- aqueous Zn(OH)(H2O)2-OSn(OH)3, before any attack on the bond shown by the dash: ωB97M-V/SMD//B3LYP-D4 WBI of the Zn–O bond to the leaving group 0.20, intrinsic atomic orbital (IAO) charge on the Zn center 1.55 e, IAO charge q(O) of the leaving atom -1.22 e, HOMO energy -10.259 eV, LUMO eigenvalue (state may have diffuse character) -0.176 eV
- first transition state in the aqueous cleavage of the Zn-O bond of Zn(OH)(H2O)2-OZn(OH)(H2O)2 (a cluster model of an oxide of In, Ga, Zn or Sn, such as IGZO or ITO) by H2O2 (keeping its O-O bond), 3 further explicit waters, etchant at 1 mol/L, a path on which the metal first binds the new group; at this point: Zn-O forms and 2 H transfers: ωB97M-V/SMD//B3LYP-D4 WBI of the Zn–O bond to the leaving group 0.16, intrinsic atomic orbital (IAO) charge on the Zn center 1.54 e, IAO charge q(O) of the leaving atom -1.10 e, forming-bond Zn–O Wiberg index 0.10
- second transition state in the aqueous cleavage of the Zn-O bond of Zn(OH)(H2O)2-OZn(OH)(H2O)2 (a cluster model of an oxide of In, Ga, Zn or Sn, such as IGZO or ITO) by HF2⁻ with NH4⁺, 3 further explicit waters, etchant at 1 mol/L, its parts already together, a path on which the metal first binds the new group; at this point: Zn-O breaks: ωB97M-V/SMD//B3LYP-D4 WBI of the Zn–O bond to the leaving group 0.04, intrinsic atomic orbital (IAO) charge on the Zn center 1.56 e, IAO charge q(O) of the leaving atom -1.07 e
- the intermediate in the aqueous cleavage of the Zn-O bond of Zn(OH)(H2O)2-OIn(OH)2(H2O) (a cluster model of an oxide of In, Ga, Zn or Sn, such as IGZO or ITO) by HCl, 3 further explicit waters, etchant at 1 mol/L, its parts already together, a path on which the metal first binds the new group; at this point: with the bond whole and a new group other than water on the metal: ωB97M-V/SMD//B3LYP-D4 WBI of the Zn–O bond to the leaving group 0.14, intrinsic atomic orbital (IAO) charge on the Zn center 1.52 e, IAO charge q(O) of the leaving atom -0.99 e, Wiberg index of the Zn–Cl bond just formed 0.30